Computed values

Task: estimate the r²SCAN on r²SCAN+rVV10 geometries result for intact adsorbed Pt(MeCp)Me3 on clean Mo(110) (θ = 0.89 nm⁻²) (remark: partly dissociated, with a bond stretched by over 18%).
Answer: Φ (with adsorbate) 3.87 eV

Task: estimate the r2SCAN result for Ru-terminated RuSi(100) surface, CsCl structure type, atomically flat and clean ((1×1) surface cell).
Answer: top interlayer relaxation Δd_12 (negative = contraction) -17.3 %

Task: estimate the r²SCAN on r²SCAN+rVV10 geometries result for a surface N atom (bonded to 2 Si, and to In of the adsorbate; 1.4 Å below the adsorbate-free surface's top heavy atom) beside the adsorbed product of the step N-H* + InMe3 → N-InMe2* + CH4 on β-Si3N4(0001) slab terminated by 6.0 NH2 and 6.0 NH per square nanometer of surface (θ = 0.67 nm⁻²) (remark: the product may have lower forms).
Answer: ground-state Bader charge of N -2.14 e and Bader charge on core-ionised N, counting the hole's positive charge -1.63 e

Q: What does TASK give for Heusler LiAg2In (space group Fm-3m) (remark: not checked against measurements)?
A: The Fermi surface area (both spin channels included) is 31.9 Å⁻², the v_F (Fermi-surface average) is 14.4 ×10⁵ m/s and the g(E_F), electronic density of states per atom at the Fermi level is 0.250 states/(eV atom).

Q: What does HSE06 ΔSCF on r²SCAN+rVV10 geometries give for a C atom (in CH3; bonded to 3 H, and to O of the surface) of reacted CH2 (turned into CH3 (with H from the slab, on O)) on (101)-oriented α-cristobalite SiO2 with a single-silanol surface concentration of 4.9 × 10¹⁴ cm⁻² (θ = 0.61 nm⁻²) (remark: not checked against measurements; other products may be lower)?
A: The ΔBE(C 1s) vs. gas-phase CH4 (reference C bonded to 4 H) is 1.57 eV.

Task: estimate the HSE06 result for an Al substitutional on Ga neighboring an O self-interstitial in monoclinic gallium oxide (charge -1, spin 1/2, on the Ga site with 6 O at a mean 2.00 Å, about C1 symmetry, nucleus: Ga with 6 O at 1.93 to 2.19 Å, 2.49 Å from the atom with the most spin) (remark: this charge is never the stable one; the isotropic part lacks core polarization).
Answer: ⁶⁹Ga A-tensor eigenvalue of least magnitude -37.0 MHz, middle principal value of A(⁶⁹Ga) by magnitude -37.8 MHz and gallium-69 hyperfine parameter along the principal axis of strongest coupling -40.7 MHz

Task: estimate the RPBE ΔSCF on r²SCAN+rVV10 geometries result for a surface Ru atom (bonded to 9 Ru, and to N of the adsorbate; 1.2 Å below the adsorbate-free surface's top heavy atom) beside intact adsorbed N2O on Ru(0001)-(2×2) with 0.25 ML of O in hcp sites (θ = 0.99 nm⁻²) (remark: at best metastable, as a reacted form is lower).
Answer: Ru 3d5/2 binding energy (referenced to the Fermi level, calibrated to one measured line) 279.77 eV and Ru 3d5/2 binding energy shift relative to the substrate peak -0.23 eV

Task: estimate the ωB97M-V//ωB97X-D3(BJ) result for the gas-phase dissociation As(tBu)⁻ → As + tBu⁻ (remark: not checked against measurements).
Answer: dissociation energy D_0 3.12 eV

Q: What does r²SCAN+rVV10//rev-vdW-DF2 give for CH3CH(CH3)OH* → CH3CH(CH3)O* + H* on Ni(111) (remark: the same calculation in rev-vdW-DF2 missed its lab check)?
A: The E_TS − E_IS, with the adsorbed reactant as initial state is 0.76 eV and the transition-state energy referenced to the vapour-phase reactant is -0.14 eV.

Task: estimate the PBEsol result for titanium arsenide (TiAs) (space group P63/mmc) (r2SCAN-relaxed structure).
Answer: specific Sharvin conductance, (0001) plane 0.251 ×10¹⁵ S/m², specific Sharvin conductance, (10-10) plane 0.320 ×10¹⁵ S/m², specific Sharvin conductance, (11-20) plane 0.326 ×10¹⁵ S/m² and specific Sharvin conductance, (10-11) plane 0.317 ×10¹⁵ S/m²

Task: estimate the harmonic transition-state theory on optB88-vdW//rev-vdW-DF2 result for CH3O* → CH3* + O* on Rh(211) (remark: the same calculation in rev-vdW-DF2 missed its lab check on barriers).
Answer: log10 of the forward rate coefficient in s⁻¹ at 200 °C -1.9, log10 of the forward rate coefficient in s⁻¹ at 300 °C 0.7, log10 of the forward rate coefficient in s⁻¹ at 400 °C 2.6 and log10 of the reverse rate constant in s⁻¹ at 300 °C, per site at unit coverages -2.0

Task: estimate the transition-state theory on r²SCAN+rVV10 (no better than guessing on published processes) result for the initial uptake of bis(ethylcyclopentadienyl)ruthenium after the inhibitor (dimethylamino)trimethylsilane (100 Pa; a layer with a one-molecule gap in each cell wherever it stays, which leaves SiOCH with none) on Ru(0001), with a full layer of H in fcc hollows versus methylated amorphous SiO2 (a model of SiOCH), with 2.8 Si-CH3 and 1.4 OH per nm² (partial pressure of the precursor: 10 Pa) (remark: this method missed its lab check on sticking probabilities; first steps on ideal surfaces, not a film's selectivity; one patch of a glass that a learned potential made; the slab may have a lower form; this approach missed its lab check on selectivity; uptake on H-covered Ru may be too high; uptake on SiOCH may be too high).
Answer: log10 of the uptake rate on H-covered Ru over that on SiOCH (250 °C) 6.9 and log10 of the uptake rate on H-covered Ru over that on SiOCH (350 °C) 5.0